Simulation summary

Crystal  Space group  Case  Method  Result  observed
RhNbF8  P-1  -  r2SCAN+rVV10  calculated direct gap E_g^dir 1.75 eV  -
Ag2NbO3  P-3, No. 147  -  r²SCAN  formation energy per atom -1.7 eV per atom  -
Zr3Os3AlSi2(20-21) slab  P-62m, No. 189  -  r²SCAN  surface energy 2.3 J/m^2  -
η-Mn3N2(114) slab  -  -  r²SCAN  surface energy 1.7 J/m^2  -
Si2O3F2  P321  -  r²SCAN  ρ_calc 2.20 g/cc; energy relative to competing phases -8 meV per atom; cohesive energy per atom 5.96 eV per atom  -
Y2Rh2Hg3Zn5  Pm, No. 6  -  r²SCAN  bulk elastic modulus 110 GPa  -
SrVN2  P4/nmm, No. 129  -  PBEsol+DMFT at 600 K, paramagnetic  maximum root-mean-square z component of the instantaneous local moment in DMFT 1.71 μ_B; maximum persistent local moment μ_loc (one Cartesian component, paramagnetic DMFT) 0.87 μ_B; calculated paramagnetic-phase band gap from dynamical mean-field theory 0.0 eV  -
CaGeO4  P1  -  r²SCAN  net magnetic moment μ 0.0 μ_B/atom  -
In2Se3  R3m  no spin  r2SCAN+rVV10  ρ_calc 5.68 g/cc; cohesive energy per atom 3.36 eV per atom  In2Se3 (P63/mmc): density = 5.67 g/cm³; In2Se3 (phase not stated): cohesive energy = 3.05 eV per atom (heats of formation)
V3(BO3)2  Pnnm  -  r2SCAN+U  net magnetic moment μ 0.0 μ_B/atom  -
YAgO2  P63/mmc  -  HSE06  calculated bandgap 3.9 eV  -
Ti2RuSi  Fm-3m, No. 225  -  r²SCAN  cell volume per atom 15 Å³/atom  -
Mn2ReO6  P-31m, No. 162  -  r²SCAN  cell volume per atom 10 Å³/atom  -
Ti4MnCo3  Im-3m, No. 229  -  r²SCAN  net magnetic moment μ 0.3 μ_B/atom  -
Zn5N3  R-3m  -  r²SCAN  ρ_calc 5.83 g/cc; energy relative to competing phases 34 meV per atom; cohesive energy per atom 2.71 eV per atom; density of states at the Fermi energy 0.15 per eV per atom  -
LaBiZnO4  Pca2_1, No. 29  -  r2SCAN+rVV10  cell volume per atom 15 Å³/atom  -